- supported Cu_3 cluster on hydroxylated α-Al2O3(0001) at a bridging-OH density of 15.3 nm⁻², best structure from the search, no reaction with the substrate: rev-vdW-DF2 (remark: the same calculation in r2SCAN+rVV10 missed its lab check) −E_form per atom of the adsorbed cluster, relative to isolated adatoms (positive = stable) 0.92 eV, ΔE per atom relative to bulk metal 1.83 eV, mean adsorption energy per atom relative to free atoms (positive = exothermic) 1.77 eV
- the gas-phase reaction Ta(NEt)(OtBu)3 → Ta(NEt)(OtBu)2 + OtBu: PBE0-D3(BJ) Ta-O internuclear distance to the outgoing ligand in the undissociated reactant 1.895 Å, total WMBO to the leaving ligand 0.94, relaxed force constant of the bond that breaks 393 N/m, Bader charge of the leaving ligand in the reactant -0.61 e, electronic dissociation energy to unrelaxed fragments 507 kJ mol⁻¹
- amorphous In-Ga-Zn oxide (In:Ga:Zn = 1:3:2), random atom, defect-free: r2SCAN ΔSCF (remark: not checked against measurements; a learned potential made the glass) Zn 2p core-level shift (CLS) averaged over the 6 sites with 5 O as bonded neighbours and referenced to the mean Zn binding energy in the defect-free film 0.00 eV
- a-Si:H (10% H, H12Si108 cell), one CO molecule, passing through the 16-membered silicon ring at one cell's bottleneck, centered 1.37 Å from the nearest atom of the glass before gas insertion, closest approach C to H 1.89 Å: PBE0-D3(BJ) on r2SCAN+rVV10 geometries (remark: not checked against measurements; a learned potential made the glass; for the intact gas, which may also react with the glass) permeation barrier (highest point on the lowest-barrier path through the glass, relative to the free gas) 1.38 eV, diffusion barrier (highest point on the lowest-barrier path through the glass, relative to the lowest-energy site) 1.40 eV
- hcp hafnium (P63/mmc), r²SCAN geometry: LAK + Boltzmann transport with a constant mean free path (remark: the same calculation in r2SCAN missed its lab check) n_H(295 K) from the magnitude of the mean Hall coefficient 3.74 ×10²² cm⁻³, Hall mobility at 295 K divided by the mean free path in nm 1.16 cm² V⁻¹ s⁻¹
- reaction Mo(EtCp)2* → Mo(EtCp)* + (EtCp)* on Mo(110): harmonic transition-state theory on optB88-vdW//rev-vdW-DF2 (remark: the same calculation in rev-vdW-DF2 missed its lab check on barriers) log10 of the forward rate constant in s⁻¹ at 200 °C 8.4, log10 of the forward rate constant in s⁻¹ at 300 °C 9.2, log10 of the forward rate constant in s⁻¹ at 400 °C 9.8, common logarithm of the rate constant of the back reaction in s⁻¹ per site, at 300 °C and unit coverages 9.6
- perovskite SrHfO3 with 1 Ga for Hf and 1 Ta for Hf in 8 formula units, lowest arrangement found, stress-free, space group P-1, pseudocubic axes a ≤ b ≤ c, single domain at 0 K and fixed strain: DFT-LDA (remark: the same calculation in r2SCAN+rVV10 missed its lab check) lowest principal static dielectric constant 26.3, intermediate principal value of the static permittivity tensor 28.6, largest principal zero-frequency dielectric constant 37.1
- HCl on H-terminated Si0.5Ge0.5(100)-(2×1), with one H per dimer atom, molecular adsorption, coverage 0.82 nm⁻²: HSE06-D3//r2SCAN+rVV10 (remark: not checked against measurements; one random arrangement of the alloy) binding energy to the surface (negative if bound) -0.25 eV
- reaction ZrI4* → ZrI3* + I* on Si-terminated ZrSi2(021) (axes c < a < b): harmonic transition-state theory on rev-vdW-DF2 (remark: this method missed its lab check on barriers) log10 of the forward rate constant in s⁻¹ at 200 °C 11.3, log10 of the forward rate constant in s⁻¹ at 300 °C 11.4, log10 of the forward rate constant in s⁻¹ at 400 °C 11.6, common logarithm of the rate constant of the back reaction in s⁻¹ per site, at 300 °C and unit coverages 3.4, log10 of the reaction probability per incident gas molecule at 300 °C 0.0
- gas-phase dissociation TaF4(NHtBu)⁺ → TaF3(NHtBu)⁺ + F: ωB97M-V//ωB97X-D3(BJ) (remark: not checked against measurements; the ion is at best metastable) dissociation energy (T = 0 K) 3.31 eV
- clean Ru(0001) surface, surface Ru atom (bonded to 9 Ru, and to 2 C of the adsorbate; 0.1 Å above the adsorbate-free surface's top heavy atom) beside the adsorbed product of the step Cu(acac)2 → Cu(acac)* + acac*, surface concentration Γ = 0.99 nm⁻²: r2SCAN+rVV10 (remark: the product may have lower forms) shortest Ru–Ru bond length 2.64 Å, upper end of the Ru–Ru bond-length range 2.76 Å, shortest surface–adsorbate Ru–C distance 2.24 Å, longest Ru–C bond length to the adsorbate 2.38 Å
- cleavage of the Sn–O bond in the tin-oxo resist model cluster Sn(CH3)(OH)2-OSn(OH)2CH3 by aqueous NH3, 3 additional explicit H₂O, etchant at 1 mol L⁻¹, path starting with binding of the new group at the metal center: PBE0-D3(BJ)/SMD//B3LYP-D4 (remark: this method missed its lab check; the metal has fewer neighbors than in many solids, so may react far more easily than its film; the metal may hold too few waters; ωB97M-V's barriers on metals are below measured ones; forms with a further bridge, which can be much lower, were left out) ΔG‡(25 °C, largest rise from reactants or any earlier minimum) 26.4 kJ mol⁻¹, log10 of the Eyring rate constant per bond (s⁻¹) at 25 °C and 1 M etchant 8.2